{"formula": "elementary step SiCl3* + * → SiCl2* + Cl* on Rh(100)", "xc": "optB88-vdW//rev-vdW-DF2", "remark": "not checked against measurements", "reaction energy (each species adsorbed separately) [eV]": -0.87}
{"formula": "c-BN", "case": "point defect Ar_i, optimal growth conditions for doping, Ar at 0 eV on a chemical-potential scale where the pure element is 0", "xc": "r2SCAN with HSE06 band edges", "remark": "a lower state may be missing; not converged with the cell's size; not checked against measurements", "formation energy with Fermi level at valence band top (charge 0) [eV]": 25.20, "formation energy with Fermi level at valence band top (charge -1) [eV]": 30.25, "formation energy with Fermi level at valence band top (charge -2) [eV]": 35.24}
{"formula": "amorphous Ga-Zn oxide (Ga:Zn = 2:1)", "case": "O atom (neighbours Ga at 1.81 Å (which has 4 O), Zn at 1.94 Å (4 O), Zn at 1.96 Å (3 O); 2.27 Å from the defect) at an O vacancy (charge +1; the missing O was bonded to 2 Ga and 2 Zn; nearest metals Zn at 1.8 Å, Zn at 1.8 Å, Ga at 2.1 Å, Ga at 2.4 Å and Ga at 3.5 Å)", "xc": "LAK on r2SCAN geometries", "remark": "not checked against measurements; a learned potential made the glass; this form is never the stable one in HSE06", "isotropic ¹⁷O hyperfine coupling [MHz]": -81.0, "principal ¹⁷O hyperfine value (smallest in size) [MHz]": -71.0, "principal ¹⁷O hyperfine value (middle in size) [MHz]": -72.0, "principal ¹⁷O hyperfine value (largest in size) [MHz]": -99.0}
{"formula": "V_O defect in the interface region of SiO2 on Si(001)", "case": "1.1 Å into the a-SiO2 from interface 1", "xc": "r2SCAN", "remark": "one site in one model; shallow levels aren't counted", "stable charge across the gap of Si [e]": 0.00}
{"formula": "monoclinic HfO2(010) between TiN(001) electrodes with 7.5 more O per nm²", "case": "O atom (bonded to 3 Hf at 2.03 to 2.08 Å; 0.2 Å from the defect's centre; 4.2 Å into the monoclinic HfO2(010) from the electrode's outer plane) at an O vacancy (4.1 Å into the monoclinic HfO2(010) from the electrode's outer plane) in a stack", "xc": "PBEsol ΔSCF on r2SCAN geometries", "remark": "atoms' shifts narrowly missed their lab check; one small model of the interface; includes a wider rearrangement of the stack; atoms move off their sites; the defect has rebonded away from its first site; a lower structure may be missing; the shift's zero is unsure by a few tenths of an eV", "core-level O 1s binding-energy shift (relative to the mean line 3 to 5.5 Å from the metal in the monoclinic HfO2(010) without the defect) [eV]": 0.00, "initial-state part of the O 1s shift (relative to the mean line 3 to 5.5 Å from the metal in the monoclinic HfO2(010) without the defect) [eV]": -0.06, "final-state (screening) part of the O 1s shift (relative to the mean line 3 to 5.5 Å from the metal in the monoclinic HfO2(010) without the defect) [eV]": 0.06}
{"formula": "amorphous In-Ga oxide (In:Ga = 1:1)", "case": "Ga atom (bonded to 4 O; 3.79 Å from the defect) at interstitial H (charge +1; as a hydroxyl; nearest metals In at 2.5 Å, In at 2.6 Å, In at 2.7 Å, Ga at 2.8 Å and Ga at 2.8 Å)", "xc": "r2SCAN", "remark": "not checked against measurements; a learned potential made the glass; includes a lasting rearrangement of the glass; without the cell's charged background, about 0.2 eV higher per unit of positive charge; with the core hole its sign may differ", "initial-state Ga 1s binding-energy shift (relative to its element's mean in the defect-free film) [eV]": 0.09, "initial-state Ga 1s binding-energy shift (relative to the same atom without the defect) [eV]": -0.01}
{"formula": "TaCl5 on Al-terminated Al3Ta(110) with a preadsorbed CH3 density of 7.2 × 10¹⁴ cm⁻²", "case": "surface cell area 1.4 nm²", "xc": "RPBE//rev-vdW-DF2", "remark": "the same calculation in rev-vdW-DF2 missed its lab check on clean surfaces; an adsorbed state may be short-lived; the layer has a lower arrangement that the search missed; it binds differently on the clean surface", "change in adsorption energy from the clean surface (positive if weaker) [eV]": 1.44}
{"formula": "Mo3Si", "sg": "No. 223", "case": "N_i diffusion, at 1 bar N2, assuming a dilute solution and no compound formation", "xc": "r2SCAN + harmonic transition-state theory", "remark": "not checked against measurements", "log10 of the permeability in atoms/(m s) (100 °C)": -23.7, "log10 of the permeability in atoms/(m s) (400 °C)": -5.0, "log10 of the permeability in atoms/(m s) (800 °C)": 3.7}
{"formula": "GaN(10-10) passivated with a single NH2 on every outermost Ga and a single H on every outermost N", "case": "etch step *Ga + *NH2 + HF(g) + H2O(g) → *Ga-F + H2O(g) + NH3(g) (HF turning NH2 into NH3, with H2O as the proton's relay), 0.99 nm² surface cell", "xc": "RPBE//r2SCAN+rVV10", "remark": "not checked against measurements; a better way to the gas may need less", "overall barrier (largest rise from any state to a later one, desorption included) [eV]": 0.61}
{"formula": "OH-terminated α-cristobalite SiO2(101), 4.9 single SiOH/nm²", "case": "reaction O-SiH2(NEt2)* + OH → O-SiH2(OH)* + NEt2 (ligand's substitution by a radical; following O-H* + SiH2(NEt2)2 → O-SiH2(NEt2)* + HNEt2; the grafted Si is bonded to one O of the surface), 1.63 nm² surface cell", "xc": "HSE06-D3(BJ)//r2SCAN+rVV10", "remark": "not checked against measurements", "reaction energy (from the separated reactants to the separated products) [eV]": -1.22, "reaction energy (from the separated reactants to the separated products, at the best site found) [eV]": -1.51, "reaction energy (from the separated reactants to the adsorbed products, before desorption) [eV]": -2.01, "desorption energy of the gaseous product [eV]": 0.79}
{"formula": "bare Mo(110) surface", "case": "band of the W-F stretch of F bonded to W (one mode per cell) at the reacting site before the step WF4* → WF3* + F* (earlier: WF6 dissociates at its bond to F, then the fragment gives F to the face), cell area 1.1 nm²", "xc": "rev-vdW-DF2", "mean length of the stretching bonds [Å]": 1.871}
{"formula": "a-InGaZnO (In:Ga:Zn = 3:2:1)", "case": "O atom (bonded to 2 In and 2 Ga at 1.88 to 2.45 Å), defect-free, melt-quenched sample 4", "xc": "HSE06 on r2SCAN geometries", "remark": "such values missed their lab check; a learned potential made the glass", "quadrupole coupling C_Q of ¹⁷O [MHz]": 2.72}
{"formula": "C_Si near the 4H-SiC(11-20)/SiO2 interface", "case": "2.3 Å on the 4H-SiC side of interface 1", "xc": "HSE06", "remark": "one site in one model; one charge is only metastable; this method missed its lab check", "transition level above valence band of 4H-SiC (+1/0) [eV]": -0.34}
{"formula": "the aqueous cleavage of the Si-Si bond of SiH3-SiH3 (a cluster model of silicon) by F⁻", "case": "2 further explicit waters, etchant at 1 mol/L, associative path", "xc": "r2SCAN-D4/SMD//B3LYP-D4", "remark": "this method missed its lab check; rough, as its top isn't a saddle", "Gibbs energy barrier at 25 °C (largest rise from the reactants or any minimum reached first) [kJ/mol]": 79.5, "log10 of the Eyring rate per bond in s⁻¹ (25 °C, 1 mol/L of etchant)": -1.1}
{"formula": "substrate-free (0001) slab of 6 cation planes cut from hexagonal La2O3 (space group P-3m1)", "case": "orientation referred to a 3.9 × 3.9 × 6.1 Å cell, 2×2 in-plane repeat, clean slab, 2 Sr replacing La and 1 O vacancy per 53 Å² lateral cell, dopants in the second cation plane", "xc": "r2SCAN on r2SCAN+rVV10 geometries", "remark": "the same calculation in r2SCAN+rVV10 missed its lab check", "segregation energy from the film's middle (negative if favorable) [eV per Sr]": -0.002}
{"formula": "monolayer GaSe-type AlSe on a polar monolayer of α-In2Se3-type Ga2Se3", "case": "1×1 on 1×1 cells, the polar layer strained to fit, as the polar layer's dipole switches from away from GaSe-type AlSe to toward it", "xc": "r2SCAN+rVV10", "remark": "not checked against measurements", "change in energy [meV/Å²]": 0.58, "change in the electrostatic potential step (vacuum above minus below) [V]": 2.538, "change in the conduction band offset (GaSe-type AlSe's edge minus the polar layer's) [eV]": -1.347, "change in the mean electrostatic potential at GaSe-type AlSe's atoms relative to the polar layer's [V]": 1.239}
{"formula": "polar orthorhombic HfO2", "sg": "No. 29", "case": "(F_O–Zr_Hf) defect complex, q = 0, S = 1/2, 3-fold coordinated O site with a mean Hf–O distance of 2.10 Å, approximate C1 symmetry", "xc": "DD-PBE0 on HSE06 geometries", "remark": "the electron may be partly the host's own", "net spin on all the F atoms [electrons]": 0.02, "net spin on all the Hf atoms [electrons]": 0.20, "net spin on all the O atoms [electrons]": 0.28, "net spin on all the Zr atoms [electrons]": 0.50}
{"formula": "otherwise bare InAs(110)", "case": "reaction C2H5* + H* → C2H6(g) (recombinative desorption) at two top atoms that face each other across a trough (In-C2H5 and As-H), 1.57 nm² surface cell", "xc": "r2SCAN+rVV10", "C-H distance at the transition state (a bond that the reaction forms) [Å]": 1.60, "In-C distance at the transition state (a bond that the reaction breaks) [Å]": 2.40, "As-H distance at the transition state (a bond that the reaction breaks) [Å]": 1.73, "lower bound on the transition state's imaginary frequency [cm-1]": 1092}
{"formula": "Ga2O3 with an amorphous structure", "case": "O atom (bonded to 3 Ga; 3.26 Å from the defect) at interstitial H (charge -1; as a hydroxyl; nearest metals Ga at 2.4 Å, Ga at 2.5 Å, Ga at 2.8 Å, Ga at 3.0 Å and Ga at 3.0 Å)", "xc": "r2SCAN", "remark": "such values missed their lab check; a learned potential made the glass; metals trap two of the electrons; includes a lasting rearrangement of the glass", "quadrupole coupling C_Q of ¹⁷O [MHz]": 4.98, "field-gradient asymmetry η": 0.79}
{"formula": "single indium adatom at an A-type step, with its square microfacet, on Ag(111)", "xc": "transition-state theory on r2SCAN+rVV10", "remark": "this method missed its lab check on barriers; only a scale, as the barrier is under 3 kT", "rate per path of hopping on the terrace (25 °C) [s⁻¹]": 1.5e+11, "rate per path of hopping on the terrace (100 °C) [s⁻¹]": 2.1e+11, "rate per path of hopping on the terrace (250 °C) [s⁻¹]": 3.2e+11, "rate per path of hopping on the terrace (400 °C) [s⁻¹]": 4.1e+11}
{"formula": "AlN", "case": "(Sc_Al–V_Al) defect complex, total magnetization (μB): 3 for q = 0, 2 for q = -1", "xc": "HISS", "remark": "the spin is unsure; the carrier changes its orbital on the way; such barriers missed their lab check, and real ones can be far lower", "Marcus capture barrier (hole capture at charge -1) [eV]": 0.56}
{"formula": "Hf0.5Zr0.5O2:(Sc,F) in the polar Pca2₁ phase, 3.12% cation-site Sc and 1.56% anion-site F", "case": "mechanically free, single Zr16Hf15ScO63F SQS, monodomain, long axis as 1, polarization as 3, sign of P taken from the fluorite reference", "xc": "r2SCAN+rVV10", "clamped-ion piezoelectric constant e33 [C/m²]": 0.63, "internal-strain part of the piezoelectric constant e33 [C/m²]": -2.08, "clamped-ion elastic constant C33 [GPa]": 434}
{"formula": "monoclinic P21/c HfO2 with 6.25% cation-site In doping and 1.56% of O sites vacant for charge compensation", "case": "Hf30In2O63 SQS supercell, one configuration, matched to the polar phase's (111) plane at +2% biaxial strain, own lowest-energy orientation", "xc": "HSE06 on r2SCAN+rVV10 geometries", "remark": "not checked against measurements", "highest filled level relative to the polar Pca21 film's (aligned at the anions) [eV]": -0.15, "lowest empty level relative to the polar Pca21 film's (aligned at the anions) [eV]": -0.42}
{"formula": "MoP", "sg": "No. 187", "case": "point defect Ga_P, element-rich limits at μi = μi(pure element) or where a vacancy formation energy reaches zero, other compounds neglected", "xc": "RPBE on r2SCAN geometries", "remark": "not checked against measurements", "solution energy (Mo-rich, Ga from bulk Ga) [eV]": 0.23, "solution energy (P-rich, Ga from bulk Ga) [eV]": 1.49}
{"formula": "Ru–C3H5 bond dissociation in gas-phase Ru(C3H5)I(CO), giving RuI(CO) + C3H5", "xc": "CCSD(T)//ωB97X-D3(BJ)", "remark": "not checked against measurements; a large triples correction; a ground state's spin is unsure", "bond dissociation energy at 0 K [eV]": 3.53}
{"formula": "Ni2Al3", "sg": "No. 164", "case": "D5_13, tensile loading in the [10-10] direction under uniaxial stress", "xc": "PBEsol", "true tensile stress (at 15% tensile strain) [GPa]": 18.3, "true tensile stress (at 17.5% tensile strain) [GPa]": 18.5, "true tensile stress (at 20% tensile strain) [GPa]": 18.1, "true tensile stress (at 22.5% tensile strain) [GPa]": 17.3}
{"formula": "amorphous-phase LaAlO3", "case": "one H2 molecule, most stable site in a single supercell, center 2.58 Å from the nearest unperturbed host atom, shortest guest–host distance d(H–O) = 2.27 Å", "xc": "r2SCAN+rVV10", "remark": "not checked against measurements; a learned potential made the glass", "solution energy (from the free gas, negative if bound) [eV]": -0.06, "zero-point correction to the solution energy [eV]": 0.14}
{"formula": "a-InGaZnO (In:Ga:Zn = 1:1:2)", "case": "Zn atom (bonded to 4 O at 1.90 to 2.05 Å) (the higher in coupling of 2 such), defect-free, melt-quenched sample 7", "xc": "r2SCAN", "remark": "such values missed their lab check; a learned potential made the glass", "quadrupole coupling C_Q of ⁶⁷Zn [MHz]": 20.2, "field-gradient asymmetry η": 0.55}
{"formula": "layered hexagonal (held flat) AlN with Zn on 16.7% of the cation sites and Si on 16.7% of the cation sites", "case": "clamped to the wurtzite phase's (0001) plane at -2% biaxial strain, one quasi-random Al32Zn8Si8N48 cell", "xc": "HSE06 on r2SCAN+rVV10 geometries", "remark": "not checked against measurements", "energy relative to the wurtzite film [meV per formula unit]": 632.2}
{"formula": "InAl3As4", "sg": "No. 215", "case": "point defect Te_As, ordered compound, μi set to the pure elements", "xc": "r2SCAN with HSE06 band edges", "remark": "not checked against measurements", "formation energy with Fermi level in mid gap [eV]": 0.45, "most stable charge with Fermi level in mid gap [e]": 1}
{"formula": "polar orthorhombic (Pca21) ZrO2 with Al on 12.5% of the cation sites and compensating vacancies on 3.12% of the O sites, with the dopants filling adjacent cation planes in turn, normal to the polar phase's c axis", "case": "stress-free, Zr28Al4O62 cell, uniform polarization reversal with oxygen crossing the cation planes, through Pbcm", "xc": "LDA", "remark": "the same calculation in r2SCAN+rVV10 missed its lab check; the polar phase is strongly distorted; real films switch at far lower fields", "intrinsic coercive field from the path's steepest slope (forward) [MV/cm]": 13.5, "intrinsic coercive field from the path's steepest slope (backward) [MV/cm]": 13.5}
{"formula": "wurtzite BeO", "sg": "P63mc", "case": "Gd on Be's site", "xc": "HSE06", "distance from the Gd atom to its nearest neighbour, O (charge +1) [Å]": 2.05, "displacement of the Gd atom from the lattice site (charge +1) [Å]": 0.02, "distance from the Gd atom to its nearest neighbour, O (charge 0) [Å]": 2.10, "displacement of the Gd atom from the lattice site (charge 0) [Å]": 0.12, "distance from the Gd atom to its nearest neighbour, O (charge -1) [Å]": 2.07, "displacement of the Gd atom from the lattice site (charge -1) [Å]": 0.39}